DFT results

r²SCAN run on TaCuAu (P-6m2) finished: nearest-neighbour bond length d(Cu–Au) = 2.56 Å, Ta–Ta nearest-neighbor distance = 2.71 Å
r²SCAN run on ZrRhCuAl (F-43m) finished: nearest-neighbour bond length d(Cu–Al) = 2.72 Å, nearest-neighbour bond length d(Rh–Al) = 2.72 Å, nearest-neighbour bond length d(Zr–Rh) = 2.72 Å
r2SCAN+U run on KPuVCl6 (P-31c) finished: nearest-neighbour bond length d(V–Cl) = 2.51 Å, nearest-neighbour bond length d(Pu–Cl) = 2.74 Å, nearest-neighbour bond length d(K–Cl) = 3.14 Å
r²SCAN run on Hf3Fe4Al (#123) finished: Fe–Fe nearest-neighbor distance = 2.40 Å, nearest-neighbour bond length d(Fe–Al) = 2.54 Å, nearest-neighbour bond length d(Hf–Fe) = 2.71 Å
r2SCAN+rVV10 run on Tl5Mg3Cl12 (#189) finished: nearest-neighbour bond length d(Mg–Cl) = 2.51 Å, nearest-neighbour bond length d(Tl–Cl) = 3.06 Å
r²SCAN run on Mo2Cr4Ga3C3 (#15) finished: nearest-neighbour bond length d(Cr–C) = 1.98 Å, nearest-neighbour bond length d(Mo–C) = 2.07 Å, nearest-neighbour bond length d(Cr–Ga) = 2.63 Å
r²SCAN run on La3Ni8Al (#160) finished: Ni–Ni nearest-neighbor distance = 2.44 Å, nearest-neighbour bond length d(Ni–Al) = 2.73 Å, nearest-neighbour bond length d(La–Ni) = 2.82 Å
r²SCAN run on Ti6WZn5 (#65) finished: nearest-neighbour bond length d(Ti–Zn) = 2.67 Å, nearest-neighbour bond length d(Ti–W) = 2.69 Å
r2SCAN+rVV10 run on Rb2Li2P2S6 (C2/m) finished: nearest-neighbour bond length d(P–S) = 2.03 Å, nearest-neighbour bond length d(Li–S) = 2.42 Å, nearest-neighbour bond length d(Rb–S) = 3.35 Å
r²SCAN run on CuAgAuGa (#216) finished: nearest-neighbour bond length d(Ag–Ga) = 2.71 Å, nearest-neighbour bond length d(Cu–Au) = 2.71 Å
r²SCAN run on SrMgCuSn2 (#119) finished: nearest-neighbour bond length d(Cu–Sn) = 2.77 Å, nearest-neighbour bond length d(Mg–Sn) = 2.77 Å, nearest-neighbour bond length d(Sr–Sn) = 3.53 Å
r²SCAN run on AgBrF (#15) finished: nearest-neighbour bond length d(Ag–F) = 2.08 Å, nearest-neighbour bond length d(Ag–Br) = 2.58 Å